[PBEsol] MoVSi (P4/nmm) (remark: without LO-TO splitting): top optical phonon = 419 cm-1
[r²SCAN] Si₄Se₅SO₂ (C2): energy of formation = -1.06 eV/atom
[SCAN] Cu₂AgVTe₄ (copper silver vanadium telluride) (P4̄2m): hole mass (harmonic mean over directions) = 0.404 m_e
[r²SCAN] CdMg₅S₄Te₂ (P3m1): volume = 26.5 Å³/atom